Task: estimate the r2SCANh+SOC result for Pb4Sn2S3Se3 [Cm, no. 8] (remark: doubtful).
Answer: theoretical band gap E_g 0.6 eV

Task: estimate the DFT-PBEsol result for BaTa4C6 [P4/mmm, no. 123] (uniaxial [110] strain of +1%).
Answer: volume 15 A^3/atom